Calculated properties

Crystal, Symmetry, Case, Method, Remark, Result
tetragonal (P42/nmc) ZrO2:Sc with Sc at a cation-site fraction of 12.5% and compensating V_O at an O-site fraction of 3.12%, -, "Zr28Sc4O62 SQS supercell, one configuration, matched to the polar phase's (001) plane at 0% biaxial strain, own lowest-energy orientation", DFT-r2SCAN, not checked against measurements, mean electronic dielectric constant 4.94
the reaction Ir(acac)2* + H* → Ir(acac)* + Hacac* on Ir(211), -, "Hacac: acetylacetone (enol), acac: acetylacetonate", RPBE//rev-vdW-DF2, "the saddle is only one stage's, and another may be higher; the barrier may be far too high, as the path may not begin at the reactant's lowest pose; DFT didn't follow the whole path", Ea relative to separately adsorbed reactants 1.64 eV
rutile GeO2, P42/mnm, "Nb(Ge) center, lowest-energy configuration for each charge state", DD-r2SCAN, not checked against measurements, "lowest principal value of the force dipole tensor at defect charge q = +1, Fermi level at the top of the valence band (positive when it dilates the crystal) 11.2 eV; P2 (principal elastic dipole components ordered P1 ≤ P2 ≤ P3, positive = expansive), q = +1, EF = E_VBM 12.4 eV; highest elastic dipole principal value for the defect with charge +1, Fermi level at the top of the valence band (expansion positive) 16.5 eV"
(10-10) surface of wurtzite ZnO with 3.0 HCl per nm² adsorbed on the bare surface, -, 1.34 nm² surface cell, rev-vdW-DF2//r2SCAN+rVV10, -, "modification-induced vacuum level shift, measured against the potential deep inside the slab 0.36 eV"
(2×1)-reconstructed Si0.5Ge0.5(100) surface with each dimer atom terminated by one hydrogen atom, -, "etch step H2O2(g) → H2O (near the surface, with no covalent bond to it) + O (on a further Si and a further Si), with the surface's Si-Si parted (the first reaction of H2O2 near the Si-Ge back bond of (*Ge)2(*GeH)SiH), near the site: one Ge that starts bonded to Si at 2.39, Si at 2.40, Si at 2.44 and Ge at 2.45 Å, 1.22 nm² cell", HSE06-D3(BJ)//r2SCAN+rVV10, "its k-points omit Γ, so the gap may be too wide; one random arrangement of the alloy", "calculated Eg of the thin slab before reaction, surface states included 2.07 eV; energy of the highest occupied state of the initial slab, referenced to vacuum -5.27 eV; slab conduction band minimum (CBM) including surface states, relative to vacuum, before reaction -3.20 eV; calculated transition-state bandgap of the thin slab with surface states 1.42 eV; calculated HOMO–LUMO gap of the thin slab with the reaction products adsorbed, including surface states 2.13 eV"
O4SiZr, I41/amd, "La(Zr) center, charge 0, spin 1/2, about C1 symmetry, nucleus: Zr with 8 O at 2.05 to 2.31 Å, 2.11 Å from the atom with the most spin", DFT-HSE06, the defect's images may have set the spin's place; the isotropic part lacks core polarization, anisotropic component (A∥ − A_iso)/2 of the ⁹¹Zr hyperfine tensor 0.46 MHz
surface reaction Rh(CH2CHCH2)(CO)2(ads) → Rh(CH2CHCH)(CO)2(ads) + H(ads) on Al/Rh-terminated RhAl(110) initially covered with CH2CHCH2 at 2.0 per nm², -, surface cell area 1.01 nm², harmonic transition-state theory on r2SCAN+rVV10//rev-vdW-DF2, "the same calculation in rev-vdW-DF2 missed its lab check on clean surfaces' barriers; may be too fast, as any rise to the separated fragments isn't counted", "lg(k_fwd/s⁻¹) at 200 °C 4.7; lg(k_fwd/s⁻¹) at 300 °C 6.2; lg(k_fwd/s⁻¹) at 400 °C 7.3; log10 of the reactive sticking probability at 300 °C, assuming no blocking by the layer 0.0"
zinc blende AsB, -, Sc(B) center, r2SCAN with HSE06 band edges, less sure for a partly filled d or f shell; a charge may not be stable, (+/0) CTL above the VBM 0.20 eV; (+/0) CTL below the CBM 1.62 eV